[DFT-HSE06] ReTaTe4 [Pmmn, #59]: onset energy of strong light absorption (abs. coeff. 10/μm) = 1.371 eV, R at 589 nm = 41.47 %, real refractive index (589 nm) = 4.393, extinction coefficient at 589 nm = 0.967, real refractive index (193 nm) = 1.527, extinction coefficient at 193 nm = 2.391
[mBJ] Cu2BiYTe4 [P2/m, #10]: onset energy of strong light absorption (abs. coeff. 10/μm) = 1.870 eV, R at 589 nm = 46.38 %, real refractive index (589 nm) = 5.109, extinction coefficient at 589 nm = 0.891, real refractive index (193 nm) = 1.397, extinction coefficient at 193 nm = 1.799